Computed values

r²SCAN gives Ti4AlSb2 in I4/mcm a heat of formation of -0.51 eV atom⁻¹.